Q: What does rev-vdW-DF2 give for the surface step Cu(CF2C(O)CHC(CF3)O)* → Cu* + CF2C(O)CHC(CF3)O* on the Al/Cu-terminated η2-CuAl(001) surface (axes b < c < a) (remark: DFT didn't follow the whole path)?
A: The Cu-O distance in the transition state (breaking bond) is 3.19 Å, the magnitude of the transition state's imaginary frequency (rigid slab) is 44 cm-1, the net Bader charge on the adsorbate in the transition state is -2.28 e and the zero-point correction to the forward barrier is 0.01 eV.